* AgZn2GaSe4 [#121]: HSE06 lattice thermal conductivity κ_a at room temperature (Boltzmann transport, HSE06 hybrid functional) 3.62 W/m·K, lattice thermal conductivity along the b axis at room temperature from the Boltzmann transport equation with HSE06 3.62 W/m·K, HSE06 lattice thermal conductivity κ_lat in the c direction at room temperature from the phonon Boltzmann equation 3.54 W/m·K, cutoff MFP giving half of the total lattice thermal conductivity at room temperature by the BTE with the HSE06 hybrid functional 90.0 nm, average isotopically pure lattice thermal conductivity at room temperature (BTE, HSE06) 3.64 W/m·K, τ_4ph⁻¹/τ_tot⁻¹ for heat-carrying phonons at room temperature (HSE06, Boltzmann equation) 19.0 %
* PtGeTe [P213]: HSE06 lattice thermal conductivity κ_a at room temperature (Boltzmann transport, HSE06 hybrid functional) 17.99 W/m·K, lattice thermal conductivity along the b axis at room temperature from the Boltzmann transport equation with HSE06 17.99 W/m·K, HSE06 lattice thermal conductivity κ_lat in the c direction at room temperature from the phonon Boltzmann equation 17.99 W/m·K, cutoff MFP giving half of the total lattice thermal conductivity at room temperature by the BTE with the HSE06 hybrid functional 116.0 nm, average isotopically pure lattice thermal conductivity at room temperature (BTE, HSE06) 18.52 W/m·K, τ_4ph⁻¹/τ_tot⁻¹ for heat-carrying phonons at room temperature (HSE06, Boltzmann equation) 2.6 %